First-principles data

We ran PBEsol on LuNiSn (space group Pnma, No. 62) (relaxed using the r2SCAN functional, b the shortest axis and c the longest) and found that its mean Fermi velocity v_F is 4.83 ×10⁵ m/s. When amorphous indium gallium zinc oxide (In:Ga:Zn = 2:1:3 in atomic ratio) with interstitial oxygen (at a site where it rests at charge 0 as a peroxide ion, with O bonded to In at 2.16 Å, In at 2.25 Å, In at 2.29 Å, and O bonded to Zn at 2.07 Å, Zn at 2.10 Å, Fermi level at the conduction band minimum, against ½O2) is calculated with HSE06 (relaxed in HSE06) (remark: a learned potential made the glass; not checked against measurements, and a related check on crystals missed; one site in one model; a lower form of another sort isn't counted), the E_form, charge state -1 is 0.66 eV. We ran HSE06-D3(BJ)//r2SCAN+rVV10 on the reaction [C2H3O2]* + MoCp2H2 → H* + [C2H3O2]MoH(C5H5)2* (MoCp2H2 = bis(cyclopentadienyl)dihydridomolybdenum) at a full inhibitor layer of acetic acid (bound by AcOH + OH* → C2H3O2* + H2O; 5.4 per nm²) on OH-terminated amorphous Al2O3 (7.2 OH nm⁻²) (surface cell area 1.11 nm²) (remark: not checked against measurements; a higher saddle may lie on the way; an unconfirmed saddle; one patch of a glass that a learned potential made; other bonds change too; the reference layer relaxed to a lower form; the slab has a lower form) and found that its transition-state energy relative to the separated reactants is 2.97 eV and its E_TS − E_IS, with the adsorbed state as initial state (IS) is 3.63 eV. We ran rev-vdW-DF2 on the band of the bend of NH bonded to two Si (the higher in wavenumber of 2 such; 2 modes per cell) at the reacting site after the step N-H* + SiMe2(NMe2)2 → N-SiMe(NMe2)2* + CH4 on β-Si3N4(0001) with 6.0 NH2 and 6.0 NH per nm² (1.5 nm² cell) (remark: such values missed their lab check in r2SCAN+rVV10; the product may have lower forms) and found that its harmonic band position averaged over modes with intensities as weights is 1181 1/cm. When an O atom (bonded to 1 Ga and 2 Zn at 1.85 to 1.95 Å) in non-crystalline In–Ga–Zn oxide with [In]:[Ga]:[Zn] = 1:3:2 (undefected host, quenched structure no. 1) is calculated with HSE06 on r2SCAN geometries (remark: such values missed their lab check; a learned potential made the glass), the ¹⁷O quadrupole coupling constant (C_Q) is 4.48 MHz. When polar orthorhombic (Pca21) Hf0.5Zr0.5O2 with Al on 12.5% of the cation sites and Nb on 12.5% of the cation sites (cell and ions relaxed to zero stress, single Hf12Zr12Al4Nb4O64 SQS cell, single-domain state, 1 along the long axis, 3 along P measured from the fluorite phase) is calculated with r²SCAN (remark: not checked against measurements; functionals disagree widely), the film piezoelectric modulus d33,f under substrate clamping, along c is -16.49 pm/V. We ran ωB97M-V//ωB97X-D3(BJ) on the gas-phase dissociation GaMeI → GaMe + I (remark: not checked against measurements) and found that its dissociation energy at 0 K is 1.59 eV. When the reaction B-N + H2 → B-H + H-N of one molecule with one B-N bond in H-containing amorphous SiBCN (8 at.% H, simulated as Si28B24N54C8H10) (at one 1.55 Å bond picked for a low transition state, with the attacked B bonded to 3 N, and the leaving N to 2 B and 1 Si at angles of 105° and 118° to the bond, in the product) is calculated with r2SCAN+rVV10 (remark: the glass is a bond-switching model), the r(B_attacked–N_leaving) is 2.90 Å, the distance between the attacked B and the attacking H of the molecule is 1.20 Å, the r(attacking H···transferred H) is 1.87 Å and the distance between the leaving-group nitrogen and the transferring hydrogen is 1.02 Å.